At the r2SCAN level, TiGeO4 (space group I-4) shows a mass density of 2.49 g/cc, an E_hull (compound itself excluded from the hull) of 112 meV atom⁻¹ and a cohesive energy per atom of 5.78 eV per atom. According to PBEsol, CsCl-type ZnTb has a mean linear thermal expansion coefficient at room temperature (full QHA, PBEsol) of 13.1 ×10⁻⁶ K⁻¹ and an absolute value of the thermal pressure coefficient at room temperature (PBEsol) of 2.40 MPa/K. At the r2SCAN+rVV10 level, RhH2 (space group Fm-3m) shows a calculated bandgap of 0.00 eV. According to r2SCAN, Ru4Nb3Sc (space group P4/mmm, no. 123) has a total magnetic moment per atom of 0.00 Bohr magnetons per atom. According to r2SCAN, Al3Ir (space group P63/mmc, no. 194) has a total magnetic moment per atom of 0.00 Bohr magnetons per atom. According to HSE06, NaCdSb (space group P63mc) has a calculated Eg (direct) of 0.43 eV. At the r2SCAN level, Al4Ti (space group I4/m, no. 87) shows a total magnetic moment per atom of 0.00 Bohr magnetons per atom. According to r2SCAN, from the optical spectrum, ZrF3 (space group P63/mcm) has an intraband plasma energy ħω_p of 3.52 eV. According to rev-vdW-DF2, Cu2IBr (space group P-4m2, no. 115) has a mass density of 5.51 g/cc and an E_hull (compound itself excluded from the hull) of 43 meV atom⁻¹. At the r2SCAN level, BeIr2LuB (space group P4/mmm, no. 123) shows an E_f of -0.77 eV per atom. According to r2SCAN+rVV10, NaSiBO4 (space group R3c, no. 161) has a total magnetic moment per atom of 0.00 Bohr magnetons per atom. At the r2SCAN level, BeBaSiO4 (space group Cm, no. 8) shows a mass density of 4.14 g/cc, an E_hull (compound itself excluded from the hull) of 8 meV atom⁻¹ and a cohesive energy per atom of 6.31 eV per atom.